DFT (PBE) predicts that an atomically thin sheet of PtZrS2Se2 (remark: doubtful) has an ionization energy of 5.72 eV.